Calculated properties

low-density amorphous structure of InGaZnO4 at 5.53 grams per cubic centimetre, In atom (bonded to 6 O at 2.09 to 2.52 Å), undefected host, quenched structure no. 6; r²SCAN with semicore states (remark: such values missed their lab check, which had only other elements; a learned potential made the glass); ¹¹⁵In NQCC (C_Q) 251 MHz